When an O atom (bonded to 1 Ga and 2 Zn; 2.71 Å from the defect) at interstitial H (charge -1; as H on metal; nearest metals Zn at 1.7 Å, In at 1.9 Å, Zn at 2.7 Å, In at 2.9 Å and Ga at 3.3 Å) in amorphous InGaZnO4 is calculated with LAK on r2SCAN geometries (remark: such values missed their lab check; a learned potential made the glass; usually not the lowest form at this charge; includes a lasting rearrangement of the glass; the sign means little, as η is near 1), the ¹⁷O NMR quadrupolar coupling parameter C_Q is -3.81 MHz.